DFT results

| Formula | Case | Method | Remark | Intensity-weighted ⟨ν̃_harm⟩ [cm^-1] |
|---|---|---|---|---|
| low-cristobalite SiO<sub>2</sub>(101) (single-silanol coverage: 4.9 nm⁻²) | band of the umbrella of CH3 bonded to C (mixed with the wag of CH2 bonded to C and O; 3 modes per cell) at the reacting site after the step O-H* + Hf(OEt)4 → O-Hf(OEt)3* + EtOH, simulation cell of 1.6 nm² | DFT (PBEsol) | such values missed their lab check in r2SCAN+rVV10; the product may have lower forms | 1320 |